{"compound": "beryllium zinc sulfide BeZn₃S₄", "space_group": "I-42m", "system": "(100) slab, 13.1 Å film", "method": "DFT (PBEsol)", "electron affinity [eV]": 5.0}